{"compound": "Ba2Se2S", "space_group": "P-1", "method": "PET-OMat-S (machine-learned potential)", "bulk modulus K [GPa]": 35}